Simulation summary

Task: estimate the RPBE//r²SCAN+rVV10 result for the etch step *RuOCl + *Cl → RuOCl2(g) (the Ru is an adatom, and takes Cl from the terrace) on Ru(10-10) with 1.1×10¹⁴ cm⁻² Cl adsorbed on the terrace (periodic surface cell, 0.92 nm² in area) (remark: not checked against measurements; its electronic state is in doubt; r2SCAN+rVV10's magnetism here may be an artefact).
Answer: energy barrier 0.43 eV and backward barrier from the adsorbed product state 0.01 eV

Q: What does B3LYP-D4/C-PCM give for TS-1 of the aqueous Zr–N bond cleavage of ZrF3–NH2 (cluster representing an oxidised ZrN_x surface) by HCl (3 further explicit waters, etchant at 1 mol/L, its parts already together, a path on which the metal first binds the new group; at this point: Zr-Cl forms)?
A: The distance between the central Zr and the leaving N is 2.350 Å, the magnitude of the imaginary vibrational frequency is 65 cm⁻¹, the Zr-Cl distance (forming bond) is 3.146 Å and the entering group–reaction centre–leaving group angle is 142 deg.

Task: estimate the transition-state theory on ωB97M-V//r²SCAN+rVV10 result for the reaction Ge-H* + SiH2Cl2 → Ge-Cl* + SiH3Cl (ligand's swap with surface hydrogen) on Ge(100)-(2×1), with one H on each dimer atom (1.28 nm² cell) (remark: not checked against measurements).
Answer: log rate (base 10, s⁻¹ per free site) with the gas at 1 Torr as the initial state, at 100 °C -14.7, log rate (base 10, s⁻¹ per free site) with the gas at 1 Torr as the initial state, at 200 °C -11.3, log rate (base 10, s⁻¹ per free site) with the gas at 1 Torr as the initial state, at 300 °C -9.0, log rate (base 10, s⁻¹ per free site) with the gas at 1 Torr as the initial state, at 400 °C -7.3, log10[k(100 °C)/s⁻¹], starting from the adsorbed state -7.9 and log10[k(200 °C)/s⁻¹], starting from the adsorbed state -3.6

Q: What does DFT (PBEsol) give for the band of the torsion of OH bonded to Hf (mixed with the motion of the slab's own bonds; one mode per cell) at the reacting site before the step O-H* + SiCl4 → O-SiCl3* + HCl on hydroxylated (-111) surface of monoclinic HfO2 with 2.3 terminal OH/nm² and 2.3 bridging OH/nm² (computational cell 1.3 nm² in area) (remark: not checked against measurements; less sure, as it couples to atoms that were held; rough, from few k-points)?
A: The per-cell infrared absorption intensity summed over x and y in the surface plane is 200 km/mol.

Q: What does r2SCAN meta-GGA give for an O atom (bonded to 2 Ga and 1 Zn; 1.87 Å from the defect) at interstitial H (charge -1; as a hydroxyl; nearest metals Ga at 2.4 Å, Zn at 2.5 Å, Zn at 2.6 Å, Zn at 2.6 Å and Ga at 2.7 Å) in amorphous GaZnO_x (Ga/Zn = 2/1) (remark: not checked against measurements; a learned potential made the glass; metals trap two of the electrons; includes a lasting rearrangement of the glass; without the cell's charged background, about 0.2 eV higher per unit of positive charge; with the core hole its sign may differ)?
A: The initial-state O 1s core-level binding energy shift relative to the O average in the defect-free film is -0.04 eV and the initial-state O 1s core-level shift (CLS) from the same atom's binding energy in the pristine structure is 0.32 eV.

Task: estimate the r2SCAN meta-GGA result for a sulfur interstitial in NbAl3 in I4/mmm, no. 139 (S incorporated from H2S with loss of H2, at its preferred site coordinated to 3 Al and 2 Nb) (remark: not checked against measurements).
Answer: E_sol (no ZPE) 4.07 eV and zero-point-corrected energy of solution ΔE_sol 4.01 eV

Task: estimate the rev-vdW-DF2 result for RhO(CH2CHCHCH2) on the (100) surface of rhodium (remark: this method missed its lab check).
Answer: formation energy (reference phases: Rh(s), CH4(g), H2O(g), H2(g)) 3.28 eV

Task: estimate the r2SCAN meta-GGA result for a substitutional silver impurity at the zirconium site in ordered Hf0.5Zr0.5O2 in P-1, no. 2 (ordered phase of the alloy).
Answer: Bader charge of the Ag atom in charge state +1 1.24 e, Bader charge of the Ag atom in charge state -1 1.24 e, Bader charge of the Ag atom in charge state -2 1.03 e and Bader charge of the Ag atom in charge state -3 0.69 e

Task: estimate the transition-state theory on HSE06-D3(BJ)//r²SCAN+rVV10 with a CCSD(T) cluster correction result for the reaction O-H* + SiH3(NiPr2) → O-SiH2(NiPr2)* + H2 (first ligand exchange) on a-SiO2 slab with a surface OH concentration of 4.1 per nm² (simulation box cross-sectional area: 1.45 nm2) (remark: r2SCAN+rVV10 missed its lab check on barriers; one patch of a glass that a learned potential made).
Answer: base-10 log of the elementary-step rate constant, in s⁻¹, from the adsorbed initial state at 100 °C -10.7, base-10 log of the elementary-step rate constant, in s⁻¹, from the adsorbed initial state at 200 °C -5.8, base-10 log of the elementary-step rate constant, in s⁻¹, from the adsorbed initial state at 300 °C -2.6 and base-10 log of the elementary-step rate constant, in s⁻¹, from the adsorbed initial state at 400 °C -0.4

Q: What does r²SCAN on r²SCAN+rVV10 geometries give for the reaction Si-O + NH3 → Si-NH2 + H-O of one molecule with one Si-O bond in Y2Si2O7 in the amorphous state (one bond selected for low product energy, r = 1.65 Å, CN(attacked Si) = 4 O, CN(leaving O) = 1 Si + 2 Y, angles to the bond at the leaving atom 92° and 122°) (remark: the same calculation in r2SCAN+rVV10 missed its lab check on reaction energies; a learned potential made the glass; other bonds change too; the search is unsure in glasses with a metal)?
A: The reaction energy ΔE referenced to the isolated molecule and the bare glass, negative if favorable is 0.30 eV.

Q: What does rev-vdW-DF2 give for the reaction Cu(acac)2(g) + CH3CH2OH(g) → Cu(s) + 2 Hacac(g) + CH3CHO(g) (Hacac: acetylacetone (enol), acac: acetylacetonate) (remark: this method missed its lab check, putting depositions too far uphill)?
A: The ΔEel for the reaction is -0.39 eV, the free energy of reaction, ΔGr, at 200 °C and a partial pressure of 1 bar for each gas is -1.34 eV, the free energy of reaction, ΔGr, at 300 °C and a partial pressure of 1 bar for each gas is -1.50 eV and the free energy of reaction, ΔGr, at 400 °C and a partial pressure of 1 bar for each gas is -1.67 eV.

Q: What does r²SCAN+rVV10//rev-vdW-DF2 give for solid Y(hfac)3(C4H6N2)2 (C4H6N2 has SMILES Cn1ccnc1) (molecular crystal, space group C2/c, 2 formula units per primitive cell, hypothetical packing copied from the Dy analogue, an ordered model of a disordered crystal) (remark: the same calculation in rev-vdW-DF2 missed its lab check on differences between like compounds; melting and decomposition are ignored; a very soft mode may overstate the entropy and pressure)?
A: The log10 of the vapor pressure in Pa at 25 °C is -9.6, the log10 of the vapor pressure in Pa at 75 °C is -4.9, the log10 of the vapor pressure in Pa at 125 °C is -1.5, the log10 of the vapor pressure in Pa at 175 °C is 1.2 and the temperature for a sublimation pressure of 1 Torr is 468 K.

Q: What does B2GP-PLYP-D3(BJ)//ωB97X-D3(BJ) give for the gas-phase ion-pair formation e⁻ + Cr(CO)5(PH3) → Cr(CO)4(PH3)⁻ + CO⁺ + e⁻ (remark: not checked against measurements; spin-contaminated)?
A: The thermochemical onset at 0 K is 14.77 eV.

Q: What does RPBE//rev-vdW-DF2 give for the reaction Ir(hfac)(CO)2(g) + 5/2 O3(g) → Ir(s) + CF3CHO(g) + 3/2 CF2O(g) + 1/2 CO2(g) + 3 CO(g) + 5/2 O2(g) (hfac: hexafluoroacetylacetonate) (remark: this method missed its lab check, putting depositions too far uphill)?
A: The ΔEel for the reaction is -6.21 eV, the free energy of reaction, ΔGr, at 200 °C and a partial pressure of 1 bar for each gas is -10.32 eV, the free energy of reaction, ΔGr, at 300 °C and a partial pressure of 1 bar for each gas is -11.12 eV and the free energy of reaction, ΔGr, at 400 °C and a partial pressure of 1 bar for each gas is -11.91 eV.

Q: What does ωB97M-V//r²SCAN+rVV10 give for the reaction La* + Cl* + Htfac(g) → La(tfac)* + HCl(g) (tfac = trifluoroacetylacetonate) at a top La atom (originally bonded to 8 Cl) on LaCl3 (10-10) (periodic surface cell, 1.96 nm² in area) (remark: not checked against measurements)?
A: The ligand-uptake reaction energy is -0.22 eV.

Task: estimate the r2SCAN meta-GGA result for an O atom (bonded to 1 In, 2 Ga and 1 Zn; 2.70 Å from the defect) at an O vacancy with one H 2.2 Å away (charge -1; as H on metal; the missing O was bonded to 1 In, 1 Ga and 2 Zn; the metals nearest to the vacant site are Zn at 1.4 Å, Ga at 1.5 Å, Zn at 2.0 Å, In at 2.4 Å and Zn at 3.4 Å) in In-Ga-Zn oxide (amorphous, 4:2:3 metal atomic ratio) (remark: such values missed their lab check; a learned potential made the glass; it may ionize in a larger cell; metals trap two of the electrons, and in HSE06 such forms are almost never as stable as charge +1).
Answer: ¹⁷O quadrupole coupling constant (C_Q) 3.88 MHz and EFG asymmetry parameter η 0.87

Task: estimate the binary-encounter-Bethe (BEB) theory on G0W0 levels//ωB97X-D3(BJ) result for gaseous HfF4(AsH3) (name: (arsine)tetrafluorohafnium) (remark: not checked against measurements).
Answer: 12 eV total electron ionisation (EI) cross-section 0.0341 Å², 15 eV total electron ionisation (EI) cross-section 0.441 Å², 20 eV total electron ionisation (EI) cross-section 2.95 Å², 30 eV total electron ionisation (EI) cross-section 6.99 Å², 50 eV total electron ionisation (EI) cross-section 10.9 Å² and 70 eV total electron ionisation (EI) cross-section 12.3 Å²

Task: estimate the PBEsol on HSE06 geometries result for the complex formed by a substitutional sodium impurity at the magnesium site and a substitutional boron impurity at the magnesium site in MgO (charge -1, spin 1/2, about Cs symmetry, nucleus: Na with 6 O at 2.17 to 2.23 Å and 1 B at 2.56 Å, part of the defect, 2.56 Å from the atom with the most spin).
Answer: sodium-23 electric quadrupole coupling constant eQV_zz/h -0.85 MHz and Voronoi spin population of the atom 0.007 electrons

Q: What does ωB97M-V/C-PCM//B3LYP-D4 give for Si–Ge bond oxidation in Si(GeH3)(OH)2-GeH3 (SiGe model cluster) by aqueous HO2⁻ (stepwise oxidation mechanism, +1 explicit H2O, 1 M etchant) (remark: this method missed its lab check; with so few waters the barrier may be far off; ωB97M-V's barriers for Ge and SiGe are far above those from measured etch rates)?
A: The activation free energy at 25 °C (largest rise from the reactants or any earlier minimum) is 20.9 kJ mol⁻¹ and the decadic logarithm of the Eyring–Polanyi rate per bond in s⁻¹ at 25 °C with etchant at 1 mol dm⁻³ is 9.1.

Task: estimate the collision-limit rate theory on PBE0-D3(BJ)//ωB97X-D3(BJ) result for the vapor-phase conversion of RhCl(PF3)2 to Rh((CH3)3CNH)(PF3)2 by protonolysis with (CH3)3CNH2 (byproduct HCl) (remark: the same calculation in ωB97M-V missed its lab check on rates; no saddle was found, and the real rate may be far lower; the pair may be trapped as a complex).
Answer: base-10 logarithm of an upper limit to the limiting high-pressure rate constant k∞ in cm³ molecule⁻¹ s⁻¹ at 100 °C -20.4, base-10 logarithm of an upper limit to the limiting high-pressure rate constant k∞ in cm³ molecule⁻¹ s⁻¹ at 200 °C -18.5, base-10 logarithm of an upper limit to the limiting high-pressure rate constant k∞ in cm³ molecule⁻¹ s⁻¹ at 300 °C -17.2 and base-10 logarithm of an upper limit to the limiting high-pressure rate constant k∞ in cm³ molecule⁻¹ s⁻¹ at 400 °C -16.3

Q: What does ωB97M-V/SMD//B3LYP-D4 give for the second intermediate in the aqueous cleavage of the Si-O bond of SiF3-OAl(OH)2(H2O) (a cluster model of a silicate of Al) by HF (3 further explicit waters, etchant at 1 mol/L, associative path; at this point: adduct)?
A: The Si(central)–O(leaving) Wiberg index is 0.59, the IAO atomic charge at the Si centre is 2.08 e and the leaving-oxygen IAO charge is -0.89 e.

Task: estimate the optB88-vdW//rev-vdW-DF2 result for Mo(CH2CHCHCH2)3 adsorbed on Mo(110) precovered with 11.4 O per nm² (1.75 nm² cell) (remark: the same calculation in rev-vdW-DF2 missed its lab check on clean surfaces; the layer has a lower arrangement that the search missed).
Answer: adsorption energy E_ads (negative = bound) -2.07 eV

Task: estimate the r2SCAN meta-GGA result for an H atom (neighbours Zn at 1.62 Å (which has 3 O), In at 2.04 Å (5 O), In at 2.29 Å (3 O); nearest O at 2.62 and 2.84 Å) at an O vacancy holding one H (charge -1; as H on metal; the missing O was bonded to 3 In and 1 Zn; nearest metals In at 1.8 Å, In at 2.2 Å, Zn at 2.2 Å, In at 2.3 Å and Zn at 3.7 Å) in In-Ga-Zn oxide (amorphous, 2:1:2 metal atomic ratio) (remark: such values missed their lab check, which had only other elements; a learned potential made the glass; it may ionize in a larger cell; metals trap two of the electrons, and in HSE06 such forms are almost never as stable as charge +1).
Answer: ²H NMR quadrupolar coupling parameter C_Q 0.047 MHz and EFG asymmetry parameter η 0.75

Task: estimate the HSE06 ΔSCF on r²SCAN geometries result for the nearest metal to an H on metal at interstitial H (charge -1) in In-Ga-Zn oxide (amorphous, 1:1:4 metal atomic ratio) (remark: not checked against measurements; a learned potential made the glass; some sites include a lasting rearrangement of the glass; most sites probably have a lower form).
Answer: 1σ of the Zn 2p CLS (N = 17 sites with Zn as that atom) 0.20 eV

Q: What does r²SCAN on r²SCAN+rVV10 geometries give for a substrate-free film of 10 cation planes cut parallel to (110) from a halite-type ZnO crystal (Fm-3m) (2×2 supercell, 5 H2O adsorbed on each surface per 51 Å² cell) (remark: the same calculation in r2SCAN+rVV10 missed its lab check)?
A: The surface energy σ (mean of both faces, relative to the crystal and free H2O at 0 K) is -0.50 J/m2 and the binding energy per adsorbed H2O relative to the pristine film (negative for favorable binding) is -1.444 eV.

Q: What does ωB97M-V/C-PCM//B3LYP-D4 give for the aqueous cleavage of the Cd-Se bond of Cd(OH)(H2O)2-SeH (a cluster model of CdSe) by HCl (3 further explicit waters, etchant at 1 mol/L, its parts already together, a path on which the metal first binds the new group) (remark: this method missed its lab check; the metal has fewer neighbors than in many solids, so may react far more easily than its film; the metal may hold too few waters; ωB97M-V's barriers on metals are below measured ones)?
A: The activation free energy at 25 °C (largest rise from the reactants or any earlier minimum) is 48.4 kJ mol⁻¹ and the log10 of the per-bond transition state theory rate in s⁻¹ at 25 °C with 1 M preformed etchant complex is 4.3.

Q: What does HSE06-D3(BJ)//r²SCAN+rVV10 give for the etch step (*N)(*O)2SiF + HF(g) → (*O)2SiF2 + *NH (HF breaking the Si-N back bond) on amorphous Si2N2O terminated with 1.7 NH2, 3.4 OH and 3.4 NH groups per nm² (at the Si initially bonded to F (1.59 Å), O (1.62 Å), O (1.62 Å) and N (1.70 Å), breaking its 1.70 Å bond, 1.18 nm² cell) (remark: its edge-sharing tetrahedra may be unusually reactive; one patch of a glass that a learned potential made; one site of one small amorphous model; the surface is metastable, as it has a lower form)?
A: The calculated thin-slab band gap including surface states with the products adsorbed is 5.28 eV.

Task: estimate the r2SCAN meta-GGA result for vacancy-mediated migration of gold in Mo2C in Pbcn, no. 60 (replacing molybdenum, paired with a molybdenum vacancy, with a < c < b) (remark: this method missed its lab check).
Answer: activation energy of diffusion at a fixed vacancy concentration 2.33 eV

Q: What does B3LYP-D4/C-PCM give for the intermediate in the aqueous cleavage of the Si-O bond of Si(OH)3-OB(OH)3⁻ (a cluster model of borosilicate glass) by H2PO4⁻ (3 further explicit waters, etchant at 1 mol/L, associative path; at this point: adduct) (remark: continuum solvation is poor at so high a charge)?
A: The distance between the central Si and the leaving O is 2.068 Å.

Task: estimate the PBE0-D3(BJ) on r²SCAN+rVV10 geometries result for the reaction Hf-N + H2 → Hf-H + H-N of one molecule with one Hf-N bond in Hf2Si2O5N2 in the amorphous state (for a representative 2.22 Å bond between the Hf under attack (bound to 3 O, 4 N) and the leaving-group N (bound to 4 Hf, at 94°, 112° and 113° to the bond)) (remark: barely checked against measurements; a learned potential made the glass; other bonds change too; probably about 0.2 eV too low, to judge by coupled cluster on molecules; the search is unsure in glasses with a metal; the attacked bond doesn't fully break; includes a lasting rearrangement of the glass).
Answer: energy of the transition state with respect to the separated reactants (free molecule and glass) 1.44 eV

Q: What does ωB97M-V/C-PCM//B3LYP-D4 give for Ti(OH)3-NH2 + HO2⁻ in water, Ti-N cleavage with the O-O bond of HO2⁻ preserved (cluster model of the oxidized surface of a nitride of Ti) (plus 3 explicit H2O, etchant conc. 1 M, route beginning with attachment of the incoming group to the metal) (remark: this method missed its lab check; the change with temperature is unreliable; the metal has fewer neighbors than in many solids, so may react far more easily than its film; the metal may hold too few waters; ωB97M-V's barriers on metals are below measured ones)?
A: The decadic logarithm of the Eyring–Polanyi rate per bond in s⁻¹ at 80 °C with etchant at 1 mol dm⁻³ is 9.0.

Task: estimate the PBEsol on r²SCAN geometries result for Ir in solid solution in ZrC in Fm-3m, no. 225 (Δμi ≤ 0 and vacancy E_f ≥ 0 as the only bounds on the rich limits, no limits from other compounds) (remark: the same calculation in r2SCAN missed its lab check).
Answer: activation energy for C-vacancy-mediated diffusion at equilibrium under Zr-rich conditions, referenced to the most stable site 2.70 eV and activation energy for C-vacancy-mediated diffusion at equilibrium under C-rich conditions, referenced to the most stable site 5.61 eV